Calculated properties

At the r2SCAN level, NaLuMgWO6 in P21, #4 (spin polarisation off) shows a volume of 11.2 Å³ per atom.